Task: estimate the LDA result for trigonal Mo₃VS₇Se [P3m1] (-1.5% biaxial strain in the (0001) plane).
Answer: net magnetic moment μ 0.00 μB per atom

Q: What does PBE give for hexagonal Cr₄ZnGeC₂ [P-6m2]?
A: The electronic DOS in a window of about ±0.2 eV centered on the Fermi energy is 0.818 states/eV per atom.

Task: estimate the LDA result for delta-hafnium(III) nitride.
Answer: electronic DOS in a window of about ±0.2 eV centered on the Fermi energy 0.308 states/eV per atom and avg. Fermi velocity v_F 10.85 10⁵ m/s

Task: estimate the PBEsol result for tetragonal strontium magnesium tungstate (-3% biaxial strain in the (001) plane).
Answer: effective mass of electrons 1.27 mₑ